| crystal | space group | theory | remark | formation enthalpy [eV/atom] | experimental value |
|---|---|---|---|---|---|
| MgGa2 | R32 | vdW-DF-cx | - | -0.08 | MgGa2 (phase not stated): formation enthalpy -27.72 kJ/mol (derived from measured fusion and liquid mixing enthalpies, fusion and mixing calorimetry) |
| Sn2TiS5Se | Cm, monoclinic | DFT (PBEsol) | doubtful: it includes the strain energy of another functional's geometry | -0.65 | - |
| BaMgB2O5 | C2, monoclinic | SevenNet-0 (machine-learned potential) | - | -2.75 | - |
| HfTi4S3Se7 | P3m1 | rVV10 | - | -1.21 | - |